SiP in R3m by r²SCAN+D3(BJ) => electron band mass 0.30 mₑ
Zr4Mg2CN in P-3m1 by r2SCAN => lattice parameter a 3.319 angstrom, unit-cell edge length c 15.64 angstrom
W4NbZr in F-43m, Sc-on-Zr substitution, on 1 of 4 sublattice sites by PBEsol => electronic density of states near the Fermi level (within about 0.4 eV) 0.525 states/eV per atom
Ba2Y2LiCuSe6 in Pm by PBEsol => ρ_calc 5.235 g cm⁻³, ⟨dNN⟩ 2.724 angstrom, lattice parameter a 8.686 angstrom, cell parameter along the b axis 4.139 angstrom, unit-cell edge length c 9.114 angstrom, angle between the a and c axes of the conventional cell 105.2 degrees
Sc2CoGa in P4/mmm by PBEsol+DMFT => largest paramagnetic-state d-shell local moment at long times 0.507 μB, maximum short-time (τ = 0) d-shell moment 1.518 μB
SnAg2La in P63/mmc, (10-10) slab, 12.4 Å thick by r2SCAN => workfunction 3.1 eV
RuWB4 in P-6m2, vanadium-on-W substitution, on 1 of 4 sublattice sites by mBEEF (remark: doubtful: it includes the strain energy of another functional's geometry) => substitution energy -0.1 eV
Sc2CuS in Cmcm, (110) surface, 10.5 Å film by MS-B86bl (remark: doubtful: it includes the strain energy of another functional's geometry) => γ_surf 1.4 J/m2
Al2SiS in I-42d by PBEsol => electron band mass 0.33 mₑ
ZnK4Sb2 in R-3m by r2SCAN => lattice parameter a 6.002 angstrom, unit-cell edge length c 28.82 angstrom
Zn3Y6Si2Ge in C2/m by HSE06 => formation energy per atom -0.5 eV per atom
chalcopyrite GaAgSe2, Na-on-Ag substitution, on 1 of 10 sublattice sites by r2SCAN => lattice parameter a 6.055 angstrom, unit-cell edge length c 10.94 angstrom, mean dopant–neighbour distance over the 4 closest atoms 2.771 angstrom, change in average atomic volume 0.772 %
HgBeS2 in R3m, (11-20) slab, 3.7 Å thick by LDA => electron affinity 4.0 eV
AlCo3Nb2 in P63/mmc, (10-10) slab, 4.2 Å thick by HSEsol => workfunction 3.9 eV
Sc3Te2S2 in P-1, Br-on-S substitution, on 1 of 10 sublattice sites by r2SCAN => lattice parameter a 3.834 angstrom, cell parameter along the b axis 6.651 angstrom, unit-cell edge length c 6.971 angstrom, mean dopant–neighbour distance over the 5 closest atoms 2.881 angstrom, change in average atomic volume 0.967 %
Al2Ga4PAs5 in Pm, neutral As-site vacancy (site 5 of 5), 24-atom supercell by HSE06 (remark: doubtful: the moment doesn't fit the electron count, so bands are partly filled on this k-mesh) => calculated largest energy gap near the Fermi level 0.427 eV, calculated electronic gap between occupied and empty levels 0.000 eV, total spin moment ms of the cell 0.750 μB, maximum atom-resolved spin moment 0.072 μB